Calculations on near-interface H interstitial in Al2O3/Ge(001) (7.0 Å from interface 2 into the Ge, lower (001) Ge face in contact with Al2O3, 2×Ge bonds for Q = +1, 1×Ge bonds for Q = -1) with DFT (r2SCAN) (remark: one site in one model; one charge is only metastable; the same calculation in HSE06 missed its lab check) yield a +1/0 trap level above the germanium valence band edge of 0.31 eV and a 0/-1 trap level above the germanium valence band edge of -0.02 eV.